According to HSE06//r²SCAN+rVV10, the reaction OH(surface) + 1/2 F2(g) → F(surface) + 1/2 O2(g) + 1/2 H2(g) on Ge(100) 2×1 with each dimer OH-capped on one atom and H-capped on the other, the OH-capped atoms all on the same side of the row, and 2.3 F per nm² substituted for OH (cell area 1.28 nm²) (remark: r2SCAN+rVV10 missed its lab check on metals) has a ΔEr averaged over coverage from 0 to this value of -0.58 eV.
At the HSE06//r²SCAN+rVV10 level, the reaction H(surface) + HI(g) → I(surface) + H2(g) on H-terminated 4H-SiC(0001) (one H per top Si) with 6.1 H per nm² replaced by I (cell area 0.98 nm²) (remark: r2SCAN+rVV10 missed its lab check on metals; on the hexagonally stacked one of this polytype's two terraces) shows a ΔEr averaged over coverage from 0 to this value of -0.12 eV and a coverage-averaged reaction energy, 3.1 nm⁻² → this coverage of 0.31 eV.